Simulation summary

* the intermediate in the aqueous cleavage of the In-P bond of In(OH)2(H2O)-PH2 (a cluster model of InP) by OH⁻, 6 further explicit waters, etchant at 1 mol/L, hydrolysis; at this point: with the bond broken and no new group other than water on the metal: ωB97M-V/SMD//B3LYP-D4 net atomic charge of the indium centre from intrinsic atomic orbitals 1.54 e, IAO charge q(P) of the leaving atom -0.67 e